α-cristobalite SiO2(101) surface with 4.9 single silanol groups/nm², reaction O-SiH2(NMe2)* + NH3 → O-SiH2(NH2)* + HNMe2 (co-reactant's ligand exchange; following O-H* + SiH2(NMe2)2 → O-SiH2(NMe2)* + HNMe2; the grafted Si is bonded to one O of the surface), simulation cell of area 1.63 nm² by transition-state theory on RPBE//r2SCAN+rVV10 (remark: r2SCAN+rVV10 missed its lab check on barriers; a higher saddle may lie on the way) => log10 of the first-order rate constant in s⁻¹ for barrier crossing from the adsorbed state at 300 °C 1.5, log10 of the first-order rate constant in s⁻¹ for barrier crossing from the adsorbed state at 400 °C 2.8